Simulation summary

Within PBEsol, MnZnCl2 [C2/m, No. 12] is found to have an energy of formation of -0.5 eV/atom.
Ni5Cu [P4/mmm] (on the lattice of Ni5Ag) was studied in r2SCAN, where its density of states within about 0.2 eV of the Fermi level equals 1.191 states/eV per atom, its spin polarisation near the Fermi level equals -72.34 % and its largest spin moment on one atom equals 0.846 μB.